DFT results

Within SCAN, As incorporated on the Al sublattice (As_Al) in gamma-AlTi (with 12.5% arsenic) is found to have a density of states within about 0.4 eV of the Fermi level of 0.682 states/eV per atom.

Within DFT (PBEsol), a neutral Al-site vacancy (V_Al) in AlGaNi2Co2Ti2 (P-4m2, tetragonal) (32-atom host supercell, chemical potentials taken from the elemental phases) is found to have a formation energy of 3.50 eV.

Within vdW-DF-cx, a neutral Rh-site vacancy (V_Rh) in lanthanum scandium rhodium silicide LaScRhSi2 (I-4m2, tetragonal) (25-atom host supercell, chemical potentials taken from the elemental phases) (remark: doubtful: it includes the strain energy of another functional's geometry) is found to have a formation energy of 2.82 eV.

Within DFT-LDA, the (010) surface plane of calcium magnesium sulfide Ca2MgS3 (Immm, orthorhombic) (13.8-Å-thick slab) is found to have a computed smallest direct gap of 2.535 eV.

Within r2SCAN+SOC, As incorporated on the S sublattice (As_S) (site 1 of 3) in Sn3WS5Se3 (Cm, monoclinic) (substituted fraction x = 1/10) (remark: doubtful: it includes the strain energy of another functional's geometry) is found to have a substitution energy of 1.47 eV.

Al incorporated on the Zn sublattice (Al_Zn) in cadmium mercury zinc sulfide CdHgZn2S4 (P-42m, tetragonal) (substituted fraction x = 1/8) was studied in HSE06 hybrid DFT (remark: doubtful: it includes the strain energy of another functional's geometry), where its substitution energy equals 0.50 eV.

Within r2SCAN meta-GGA, a neutral As-site vacancy (V_As) in Hf2AsP (R3m, rhombohedral) (supercell of 52 atoms) is found to have a density of states within about 0.4 eV of the Fermi level of 0.252 states/eV per atom.

Within HSE06 hybrid DFT, Au incorporated on the Mg sublattice (Au_Mg) (site 2 of 5) in Mg15Mn intermetallic (P-6m2, hexagonal) (substituted fraction x = 1/30) is found to have a density of states within about 0.4 eV of the Fermi level of 0.345 states/eV per atom, a spin polarisation near the Fermi level of -4.99 % and a largest spin moment on one atom of 4.640 μB.